Calculated properties

Compound	Method	Interfacial separation [Å]
interface between CuPd(110) and LiTaO3(10−10)	r2SCAN+rVV10	1.97
interface between Ce(111) and LiYF4(112)	r2SCAN+rVV10	2.03